clean (110) surface of tungsten, reaction MoF6 → MoF5* + F* at a full inhibitor layer of butanal (bound by butanal → C4H7O* + ½ H2; 4.0 per nm²), less one molecule per cell,, surface cell area 1.48 nm², p = 10 Pa; transition-state theory on r2SCAN+rVV10 (remark: not checked against measurements; with estimated vibrations); Arrhenius E_a of the reaction from the adsorbed state at 400 °C: 0.07 eV; log10 of the attempt frequency for reaction from the adsorbed state in s⁻¹ at 400 °C: 13.2; log10 k_fwd (k_fwd in s⁻¹, adsorbed reactant) at 400 °C: 12.7; log10 of the rate constant of the reverse reaction in s⁻¹ at 400 °C: 12.0; log10 of forward reaction events per site per second at 400 °C, disregarding the reverse reaction: 4.1
amorphous HfO₂ with 6.7 OH per 100 Å² of surface, reaction O-H* + InCp → O-In* + CpH (InCp = (cyclopentadienyl)indium) at a full inhibitor layer of (dimethylamino)trimethylsilane (bound by SiMe3(NMe2) + H* → SiC3H9* + C2H7N; 2.5 per nm²), less one molecule per cell,, surface cell area 1.19 nm², p = 10 Pa; transition-state theory on HSE06-D3(BJ)//r2SCAN+rVV10 (remark: not checked against measurements; one patch of a glass that a learned potential made; with estimated vibrations); Arrhenius E_a of the reaction from the adsorbed state at 250 °C: 0.77 eV; log10 k_fwd (k_fwd in s⁻¹, adsorbed reactant) at 250 °C: 5.3; log10 of the rate constant of the reverse reaction in s⁻¹ at 250 °C: 7.6; E_A (Arrhenius) for volatile product desorption at 250 °C: 0.41 eV; log10 of the desorption rate constant of the gaseous product in s⁻¹ at 250 °C: 12.0; lg of the reactive collision probability at the surface at 250 °C: -3.1
clean (111) surface of copper, reaction Ru(tmm)(CO)3 → Ru(tmm)(CO)2* + CO* (Ru(tmm)(CO)3 = tricarbonyl(trimethylenemethane)ruthenium) at a full inhibitor layer of diethyl sulfide (bound by Et2S → C4H9S* + ½ H2; 2.7 per nm²), surface cell area 1.48 nm², p = 10 Pa; transition-state theory on rev-vdW-DF2//r2SCAN+rVV10 (remark: not checked against measurements; the inhibitors move aside, over an unknown barrier; the top may be a constrained point on the way into the layer; with estimated vibrations); Arrhenius E_a of the reaction from the adsorbed state at 250 °C: 1.40 eV; log10 k_fwd (k_fwd in s⁻¹, adsorbed reactant) at 250 °C: -0.9; log10 of the rate constant of the reverse reaction in s⁻¹ at 250 °C: 8.7; log10 of forward reaction events per site per second at 250 °C, disregarding the reverse reaction: -12.3
a-SiO₂ with 4.1 F/nm², reaction F* + MoOCl4 → Cl* + MoOFCl3, surface cell area 1.45 nm², p = 10 Pa; transition-state theory on optB88-vdW//r2SCAN+rVV10 (remark: r2SCAN+rVV10 missed its lab check on sticking probabilities; a higher saddle may lie on the way; one patch of a glass that a learned potential made; the slab has a lower form); Arrhenius E_a of the reaction from the adsorbed state at 250 °C: 1.34 eV; log10 k_fwd (k_fwd in s⁻¹, adsorbed reactant) at 250 °C: -0.9; log10 of the rate constant of the reverse reaction in s⁻¹ at 250 °C: 6.2; lg of the reactive collision probability at the surface at 250 °C: -10.6
TiN (100), bare, reaction Ru(chd)(CO)3 → Ru(chd)(CO)2* + CO* (Ru(chd)(CO)3 = tricarbonyl(1,3-cyclohexadiene)ruthenium) at a full inhibitor layer of ethanol (bound by EtOH → C2H5O* + ½ H2; 6.7 per nm²), less one molecule per cell,, surface cell area 1.78 nm², p = 10 Pa; transition-state theory on rev-vdW-DF2//r2SCAN+rVV10 (remark: not checked against measurements; an unconfirmed saddle; with estimated vibrations); Arrhenius E_a of the reaction from the adsorbed state at 250 °C: 1.90 eV; log10 k_fwd (k_fwd in s⁻¹, adsorbed reactant) at 250 °C: -6.9; log10 of the rate constant of the reverse reaction in s⁻¹ at 250 °C: 8.8; log10 of forward reaction events per site per second at 250 °C, disregarding the reverse reaction: -16.5